| formula | space group | method | mean electron effective mass [m_e] |
|---|---|---|---|
| Cs2Cd2Cl3Br3 | Pmm2, orthorhombic | optB88-vdW | 0.19 |